compound, symmetry, system, functional, remark, result
fcc Ag Σ9 (221)[1-10] symmetrical tilt grain boundary with Ni impurity, -, one solute atom per 0.76 nm², RPBE, only its sign in r2SCAN was checked against measurements, "change in ideal work of separation per segregant atom, Rice-Wang thermodynamic model, segregant at its most favourable site on either fracture surface (negative if embrittling) 0.05 eV"
CH3CH(ads) → CH3(ads) + CH(ads) on NbSi2(10-12) with Si termination, -, -, rev-vdW-DF2, this method missed its lab check, "intrinsic activation energy of the surface step, from the adsorbed reactant 1.77 eV"
fragmentation of gaseous AlH(SH) into AlH and SH⁻ upon electron capture, -, -, PBE0-D3(BJ)//ωB97X-D3(BJ), not checked against measurements, thermodynamic threshold (T = 0 K) 0.58 eV
wurtzite-type Al0.75Sc0.25N substituted with beryllium on 6.25% of the cation sites and compensating nitrogen vacancies on 2.08% of the nitrogen sites, -, "stress-free, one quasi-random Al33Sc12Be3N47 cell, single domain", DFT (r2SCAN), not checked against measurements, elastic stiffness C11 295 GPa; elastic stiffness C12 127 GPa; elastic stiffness C13 117 GPa; elastic stiffness C33 244 GPa; elastic stiffness C44 94 GPa
amorphous In-Ga-Zn oxide (In:Ga:Zn = 5:1:3), -, "O atom (bonded to 4 In; 3.93 Å from the defect) at interstitial H (charge +1; as a hydroxyl; nearest metals In at 2.6 Å, Zn at 2.6 Å, In at 2.6 Å, In at 2.6 Å and In at 2.7 Å)", LAK on r²SCAN geometries, such values missed their lab check; a learned potential made the glass, ¹⁷O NMR quadrupolar coupling parameter C_Q 1.98 MHz
monoclinic HfO2, P21/c, "Ti on Hf's site next to a vacancy of O, charge 0, spin 1, on the O site with 3 Hf at a mean 2.08 Å, about C1 symmetry, nucleus: Hf with 7 O at 2.05 to 2.25 Å, 6.19 Å from the atom with the most spin", hybrid DFT (HSE06), -, spin density integrated over the atom's Voronoi cell 0.003 electrons; atomic d spin population ρ_d (PAW sphere) 0.002 electrons
gaseous ZrH2⁻, -, "doublet, anion of: zirconium dihydride", ωB97X-D3(BJ), -, vibrational zero-point energy 0.198 eV
"Hf0.5Zr0.5O2 (Pbcn, SG 60)", -, "clamped to the polar phase's (001) plane at 0% biaxial strain, in its own lowest orientation, one quasi-random Hf16Zr16O64 cell", DFT (r2SCAN), not checked against measurements, theoretical E_g 4.9 eV
gas-phase dissociation SiMe(NMe2)3⁺ → Si(NMe2)3 + CH3⁺, -, -, ωB97M-V//ωB97X-D3(BJ), not checked against measurements, energy change on dissociation at 0 K 6.49 eV
Mg in place of one Co atom in the top plane of the ferromagnetic Co(0001) surface, -, Mg relaxes off the site, r²SCAN+rVV10 on rescaled rev-vdW-DF2 geometries, the same calculation in rev-vdW-DF2 missed its lab check on pure metals, "substitution energy ΔE_sub (Mg source: solid Mg, Co sink: bulk ferromagnetic Co) -0.33 eV; energy of the impurity at this site relative to the same kind of site 4.0 Å deep (negative means more stable here) -1.40 eV"
"tungsten (110) surface, bare before adsorption, with 14.2 × 10¹⁴ Cl atoms/cm² adsorbed", -, 0.85 nm² cell, r²SCAN+rVV10, "a rebuilt layer, which a real surface needn't reach; this method missed its lab check on level shifts", "electronic work function 5.75 eV; work-function difference, modified minus unmodified surface 0.81 eV"
"Pca2₁ Hf0.5Zr0.5O2 with 6.25% Gd on cation sites, compensated by vacancies on 1.56% of O sites", -, "(001) film at +1% biaxial strain, one quasi-random Hf15Zr15Gd2O63 cell, uniform polarization reversal with the polar and spacer layers swapping roles", r²SCAN+rVV10, -, mean anion displacement relative to the cations 0.512 Å; path-averaged Z* per anion -1.92 e
amorphous GaZnO_x (Ga/Zn = 1/2), -, "O atom (bonded to 2 Ga and 2 Zn at 1.92 to 2.24 Å), defect-free, quenched sample 1", r²SCAN with semicore states, such values missed their lab check; a learned potential made the glass, ¹⁷O NMR quadrupolar coupling parameter C_Q -3.19 MHz
vapor-phase abstraction reaction of Hf(CH3O)4 with hydrogen atoms producing Hf(CH3O)3(HCHO) and H2, -, -, r²SCAN-D4//ωB97X-D3(BJ), the same calculation in ωB97M-V missed its lab check on activation energies, 298 K activation enthalpy for the doublet channel measured from the separated-reactant asymptote -10.1 kJ mol⁻¹
Sr2ZrO4 in the Ruddlesden-Popper structure, -, "stress-free, space group P42/ncm, the ideal Ruddlesden-Popper cell's axes a ≤ b", DFT-LDA, not checked against measurements, average M–X–M angle between connected octahedra 169.2 °
pseudomorphic Fe on Ir(111), -, -, rev-vdW-DF2, the same calculation in r2SCAN+rVV10 missed its lab check on wetting; a layer relaxed to another structure in this method, incremental formation energy per atom of layer 2 vs. unstrained bulk metal 0.08 eV; incremental formation energy per atom of layer 3 vs. unstrained bulk metal 0.23 eV